Computed values

bare GaAs (110) substrate, surface Ga atom (bonded to 3 As, and to Cl of the adsorbate; 0.3 Å below the adsorbate-free surface's top heavy atom) beside the adsorbed product of the step TiCl4 → TiCl3* + Cl*, coverage 0.74 per nm² by r2SCAN+rVV10 (remark: the product may have lower forms) → minimum Ga–As bond length 2.42 angstrom, largest bonded Ga–As distance 2.59 angstrom, interatomic distance of the Ga-Cl bond (substrate to adsorbate) 2.19 angstrom